Calculated properties

Within r²SCAN+rVV10, PbSe(111) grown on YOF(0001) is found to have a work of separation of 0.195 J m-2, a shortest nearest-neighbor distance across the interface of 2.85 angstrom and an interface dipole of 0.102 eV. PdSi(011) grown on InN(10-10) was studied in r²SCAN+rVV10 (remark: this method failed a lab check: work of separation), where its work of separation equals 2.92 J m-2.